Computed values

Calculations on K2NaCeCl6 (P2_1/c) with r2SCAN+U yield a theoretical band-gap energy of 2.17 eV.

Calculations on the 119Sn Mössbauer spectrum of ZrIr4Sn6 (I-42m) with DFT-r2SCAN yield an average Mössbauer isomer shift (IS) referenced to CaSnO3 or SnO2 of 1.67 mm/s.

Calculations on Ti11Co4Al9 (Cmmm) with DFT-r2SCAN yield a mean atoms-in-molecules (AIM) basin volume for Ti of 11.7 Å^3, a mean atoms-in-molecules (AIM) basin volume for Co of 19.4 Å^3 and a mean atoms-in-molecules (AIM) basin volume for Al of 17.3 Å^3.

Calculations on SrCuGa2Al (I-4m2) with DFT-r2SCAN yield a density of electronic states at ε_F of 0.32 per eV per atom.

Calculations on (BIBr2)(BI3) (Pm) with r2SCAN+rVV10 shifted to the HSE06 gap yield a photon energy hν at the 1 per micron onset of direct absorption of 3.94 eV, a theoretical excess of the optical onset over the energy gap of 0.42 eV, a photon energy hν at the 10 per micron onset of direct absorption of 4.14 eV, a direct absorption coefficient at 589 nm of 0.00 per μm and a theoretical maximum power conversion efficiency of a 0.5 μm thick solar cell from direct absorption of 0.1 %.

Calculations on Bi5Cu4S10 (C2/m) with DFT-r2SCAN yield a shear modulus of 21.7 GPa, a tensile modulus of 56.9 GPa, a Poisson's ratio of 0.31, a D_calc of 6.43 g cm⁻³, a K of 48.2 GPa and a universal anisotropy factor A_U of 0.50. Experiment gives Bi5Cu4S10 (C2/m) a density of 6.39 g/cm³ (single crystal, X-ray density, X-ray diffraction).

Calculations on PdAg6Zn10 (P-31m) with DFT-r2SCAN yield an E_f of -0.03 eV/atom.

Calculations on Au2Sn (Pnma) with DFT-r2SCAN yield a PDOS(E_F) of gold 5d orbitals per eV per atom of Au of 0.090, a PDOS(E_F) of tin 5s orbitals per eV per atom of Sn of 0.098 and a PDOS(E_F) of tin 5p orbitals per eV per atom of Sn of 0.43.